{"compound": "Ca5Ir3O12", "space_group": "P-62m", "system": "at 600 kelvin", "method": "r²SCAN", "median velocity of phonons carrying heat along the worst-conducting direction [km/s]": 2.4, "κ-weighted median phonon lifetime for transport along the least conductive direction [ps]": 10}
{"compound": "SrBPO5", "space_group": "P3121", "system": "at 300 K", "method": "r²SCAN", "median group velocity of heat-carrying phonons along the direction of highest thermal conductivity [km/s]": 3.1, "median lifetime of heat-carrying phonons along the direction of highest thermal conductivity [ps]": 0.88}
{"compound": "As2Te3O11", "space_group": "P-1", "system": "at 300 kelvin", "method": "r2SCAN+rVV10", "median velocity of phonons carrying heat along the worst-conducting direction [km/s]": 1.2, "κ-weighted median phonon lifetime for transport along the least conductive direction [ps]": 19}
{"compound": "ZrGeSeS3", "space_group": "Cmc2_1", "system": "at 300 kelvin", "method": "r2SCAN+rVV10", "median velocity of phonons carrying heat along the worst-conducting direction [km/s]": 1.3, "κ-weighted median phonon lifetime for transport along the least conductive direction [ps]": 60}
{"compound": "ordered Mg0.8Hg0.2S", "space_group": "R3m", "system": "at 300 kelvin", "method": "r²SCAN", "median group velocity of heat-carrying phonons along the direction of highest thermal conductivity [km/s]": 2.2, "median lifetime of heat-carrying phonons along the direction of highest thermal conductivity [ps]": 7.3}
{"compound": "RaFe2Se4", "space_group": "I4/m", "system": "at 600 K", "method": "r2SCAN+rVV10", "median group velocity of heat-carrying phonons along the direction of highest thermal conductivity [km/s]": 1.4, "median lifetime of heat-carrying phonons along the direction of highest thermal conductivity [ps]": 1.2}
{"compound": "MgAl2Se4", "space_group": "R-3m", "system": "at 600 K", "method": "r2SCAN+rVV10", "median velocity of phonons carrying heat along the worst-conducting direction [km/s]": 1.7, "κ-weighted median phonon lifetime for transport along the least conductive direction [ps]": 49}
{"compound": "AuP", "space_group": "Imma", "system": "at 600 kelvin", "method": "r²SCAN", "median velocity of phonons carrying heat along the worst-conducting direction [km/s]": 1.2, "κ-weighted median phonon lifetime for transport along the least conductive direction [ps]": 21}